Simulation summary

With r2SCAN+rVV10, we obtain for monoclinic Ca2Cl8MgSn (P2/m) a Sn 5s electron count per atom (filled states) of 2.0, a DOS-weighted average of E − E_VBM over occupied Sn 5s states of -4.49 eV, a Sn 5p electron count per atom (filled states) of 1.3, a Cl 3p electron count per atom (filled states) of 5.7 and a DOS-weighted average of E − E_VBM over occupied Cl 3p states of -2.71 eV.

With r2SCAN, we obtain for tetragonal Cm2Ti2O5S2 (I4/mmm) a number of electrons in occupied 6d states per curium atom of 1.6, an occupied Cm 6d band center relative to the VBM of -3.93 eV, a number of electrons in occupied 5f states per curium atom of 7.1, an occupied Cm 5f band center relative to the VBM of -1.80 eV, a Ti 3d electron count per atom (filled states) of 2.0 and a DOS-weighted average of E − E_VBM over occupied Ti 3d states of -4.84 eV.

With r2SCAN, we obtain for tetragonal ErGeTi (P4/nmm) a Ge 4p electron count per atom (filled states) of 3.3 and an occupied Ge 4p band center relative to the Fermi level of -2.50 eV.

With r2SCAN, we obtain for rhombohedral Ge2LaNi4 (R-3m) a Ge 4s electron count per atom (filled states) of 1.4, an occupied Ge 4s band center relative to the Fermi level of -9.22 eV, a Ge 4p electron count per atom (filled states) of 3.1 and an occupied Ge 4p band center relative to the Fermi level of -3.49 eV.

With r2SCAN, we obtain for K3Sr2BiO6 (C2/m) a K 3p electron count per atom (filled states) of 6.0, a DOS-weighted average of E − E_VBM over occupied K 3p states of -12.17 eV, a Bi 6s electron count per atom (filled states) of 1.1, a DOS-weighted average of E − E_VBM over occupied Bi 6s states of -7.86 eV, a Bi 6p electron count per atom (filled states) of 1.2 and a DOS-weighted average of E − E_VBM over occupied Bi 6p states of -2.90 eV.

Calculations on cubic AgNi4Ta (F-43m) with r2SCAN yield a Ta 5d electron count per atom (filled states) of 4.1, an occupied Ta 5d band center relative to the Fermi level of -3.13 eV, a Ni 3d electron count per atom (filled states) of 8.8, an occupied Ni 3d band center relative to the Fermi level of -2.22 eV, an Ag 4d electron count per atom (filled states) of 9.7 and an occupied Ag 4d band center relative to the Fermi level of -5.65 eV.

Calculations on monoclinic BiMnPd4 (C2/m) with r2SCAN yield a Mn 3d electron count per atom (filled states) of 5.4, an occupied Mn 3d band center relative to the Fermi level of -3.45 eV, a Pd 4d electron count per atom (filled states) of 9.4, an occupied Pd 4d band center relative to the Fermi level of -2.77 eV, a Bi 6s electron count per atom (filled states) of 1.7 and an occupied Bi 6s band center relative to the Fermi level of -11.59 eV.

With r2SCAN, we obtain for CsMgPO4 (Pnma) a Cs 5p electron count per atom (filled states) of 6.0, a DOS-weighted average of E − E_VBM over occupied Cs 5p states of -6.45 eV, a P 3p electron count per atom (filled states) of 1.0, a DOS-weighted average of E − E_VBM over occupied P 3p states of -4.64 eV, an O 2p electron count per atom (filled states) of 5.2 and a DOS-weighted average of E − E_VBM over occupied O 2p states of -2.35 eV.

With r2SCAN+rVV10, we obtain for monoclinic CaGe2Na4Se6 (C2) a Ge 4s electron count per atom (filled states) of 1.3, a DOS-weighted average of E − E_VBM over occupied Ge 4s states of -8.86 eV, a Ge 4p electron count per atom (filled states) of 2.4, a Se 4p electron count per atom (filled states) of 4.9 and a DOS-weighted average of E − E_VBM over occupied Se 4p states of -1.52 eV.

Calculations on Ag3Te2 (P4mm) with r2SCAN+rVV10 yield an Ag 4d electron count per atom (filled states) of 9.9, an occupied Ag 4d band center relative to the Fermi level of -4.55 eV, a Te 5s electron count per atom (filled states) of 1.9, an occupied Te 5s band center relative to the Fermi level of -11.32 eV, a Te 5p electron count per atom (filled states) of 4.6 and an occupied Te 5p band center relative to the Fermi level of -2.73 eV.

With r2SCAN, we obtain for trigonal Ag2BaCaP2 (P-3m1) a Ba 5p electron count per atom (filled states) of 6.0, a DOS-weighted average of E − E_VBM over occupied Ba 5p states of -14.05 eV, an Ag 4d electron count per atom (filled states) of 9.8, a DOS-weighted average of E − E_VBM over occupied Ag 4d states of -5.52 eV, a P 3p electron count per atom (filled states) of 4.7 and a DOS-weighted average of E − E_VBM over occupied P 3p states of -2.84 eV.

Calculations on orthorhombic PdSbTi (Pnma) with r2SCAN yield a Sb 5p electron count per atom (filled states) of 3.7 and an occupied Sb 5p band center relative to the Fermi level of -4.21 eV.

With r2SCAN, we obtain for rhombohedral B2BaO6Y (R-3) a Ba 5p electron count per atom (filled states) of 5.9, an occupied Ba 5p band center relative to the Fermi level of -10.64 eV, an Y 4d electron count per atom (filled states) of 1.2, an occupied Y 4d band center relative to the Fermi level of -3.21 eV, a B 2p electron count per atom (filled states) of 1.0 and an occupied B 2p band center relative to the Fermi level of -4.11 eV.

With r2SCAN, we obtain for CrFe2Rh (Pmm2) a Cr 3d electron count per atom (filled states) of 5.0, an occupied Cr 3d band center relative to the Fermi level of -2.46 eV, a Fe 3d electron count per atom (filled states) of 6.6, an occupied Fe 3d band center relative to the Fermi level of -3.04 eV, a Rh 4d electron count per atom (filled states) of 8.4 and an occupied Rh 4d band center relative to the Fermi level of -3.04 eV.

With r2SCAN, we obtain for triclinic Cs2H6HgZn2 (P-1) a Cs 5p electron count per atom (filled states) of 6.0, a DOS-weighted average of E − E_VBM over occupied Cs 5p states of -7.89 eV, a Hg 5d electron count per atom (filled states) of 10, a DOS-weighted average of E − E_VBM over occupied Hg 5d states of -5.16 eV, a Zn 3d electron count per atom (filled states) of 10 and a DOS-weighted average of E − E_VBM over occupied Zn 3d states of -5.58 eV.

With r2SCAN, we obtain for tetragonal AuPdY2 (P4/mmm) an Y 4d electron count per atom (filled states) of 2.0, an occupied Y 4d band center relative to the Fermi level of -2.46 eV, a Pd 4d electron count per atom (filled states) of 9.3, an occupied Pd 4d band center relative to the Fermi level of -3.21 eV, an Au 5d electron count per atom (filled states) of 9.6 and an occupied Au 5d band center relative to the Fermi level of -5.21 eV.